First-principles data

crystal, space group, theory, density of electronic states at ε_F [per eV per atom]
Y3RuGe2, Pnma, r2SCAN, 0.58
AgSrBa, I4mm, r2SCAN, 0.81
Sr2MgPd2, Fdd2, r2SCAN, 0.39
SnInMg2Sr, I4mm, r2SCAN, 0.24
Ba2MgZn5, P1, r2SCAN, 0.48
InPdRhBa6, P312, r2SCAN, 0.46
ZnZr, Pnma, r2SCAN, 0.55
ZrRhPdCu, F-43m, r2SCAN, 0.44